Computed values

Formula & Space group & System & Functional & Remark & Result & lab value \\
\hline
In₄AlGaP₄As₂ & Cm & - & revPBE+D3(BJ) & - & m_h* (harmonic average over directions) 0.139 mₑ & - \\
CuZn2As2O8 & P-1 & (001) surface, 18.8 Å film & PBEsol0 & - & magnetic moment per atom 0.08 μB/atom & - \\
high quartz (SiO₂) & - & - & DFT-r2SCAN & - & formation energy -3.01 eV per atom & SiO2 (α-quartz): formation enthalpy -910.7 kJ/mol (298 K, assessed for consistency with phase equilibria) \\
AuCuSn₂ (010) & Imm2 & 10.5 Å slab & DFT-PBEsol & - & mean density of states in a window of roughly ±0.2 eV centred on E_F 0.522 states/eV per atom & - \\
ordered Sc₀.₇₅Ga₀.₂₅N & Pm3̄m & - & SevenNet-l3i5 (machine-learned potential) & - & E_mix (ref. ScN and GaN, both Fm3̄m) 13.38 meV atom⁻¹ & - \\
K₂Ag₄Cl₄IBr & Pm & - & PET-OMat-S+D3(BJ) (machine-learned potential) & - & atomic volume 28.6 A^3/atom & - \\
Si₃CGe₂ (100) & I4̄m2 & 7.2 Å slab & PET-OMat-S (machine-learned potential) & - & specific surface energy 0.96 J/m² & - \\
CdBiS₂Cl (001) & Pnma & 18.8 Å slab & HSE06@PBE & - & ionization potential (IP) 5.63 eV & - \\
diamond-cubic Ge (001) & Fd3̄m & slab thickness 5.8 Å, H-passivated & DFT-PBEsol & - & EA 3.26 eV & - \\
IrCuAl₂ (110) & Cmme & 10.8 Å slab & DFT-PBEsol & - & work function 4.81 eV & - \\
MgZn₂Si₃N₆ & P31m & - & PET-OMAD-S (machine-learned potential) & - & atomic volume 10.6 A^3/atom & - \\
wurtzite GaN & P6₃mc & neutral N vacancy, cell size N_atoms = 36 & DFT (LDA) & doubtful & M_tot per cell 0.467 μ_B; max. atomic spin moment m_s 0.030 μ_B & - \\
Ga₄AlP₂As₃ & Cm & substitutional Ge on the As site (site 2 of 3), 1/9 substitution & DFT (LDA) & - & unit-cell parameter a 6.782 Å; unit-cell parameter b 3.918 Å; cell length c 16.12 Å; avg. dopant–NN distance (4 neighbors) 2.382 Å; volumetric strain based on volume per atom 0.054 % & - \\
rock salt RbH & Fm3̄m & neutral H vacancy, cell size N_atoms = 32 & DFT-PBEsol & - & M_tot per cell 1 μ_B; max. atomic spin moment m_s 0.015 μ_B & - \\
ZrSiTe (100) & P4/nmm & 14.9 Å slab & DFT-PBEsol & - & work function 4.22 eV & - \\
WRh₃ (0001) & P6₃/mmc & 4.3 Å slab & DFT-PBEsol & - & specific surface energy 2.62 J/m² & - \\